Simulation summary

Crystal & Space group & Case & Theory & Remark & Result \\
\hline
Ti3Ga2 & R-3m & - & PBEsol+SOC & - & average DOS within approximately ±0.2 eV of the Fermi level 0.839 states/eV per atom; largest local magnetic moment (spin contribution) 0.469 Bohr magnetons; magnitude of the largest atomic orbital magnetic moment 0.011 Bohr magnetons \\
HgAgCuSiSeTe$_{3}$ & P1 & - & DFT-PBEsol & without LO-TO splitting & highest optical phonon frequency at Γ 365 cm⁻¹ \\
thionyl chloride (SOCl$_{2}$) & P2$_{1}$/m & at a pressure of 1 GPa & rVV10 & - & lowest zone-center optical phonon frequency (negative if imaginary) 52.58 cm⁻¹ \\
RhLaSi$_{3}$ & I4mm & - & r2SCAN+rVV10+SOC & - & volume per atom 17.9 A^3/atom \\